Simulation summary

With rigid-ion Morse (force field), we obtain for trigonal GeSiO4 (P321) (P321 configuration, 62% heteroatomic pairs) (remark: doubtful) an E − E(P63 ordering) of 8.554 meV/atom.